* CaIr2O6 (space group P-31m): r2SCAN formation energy -1.40 eV/atom
* monoclinic ScSbS₃ (space group P2₁/m): r2SCAN electronic permittivity by r2SCAN 8.15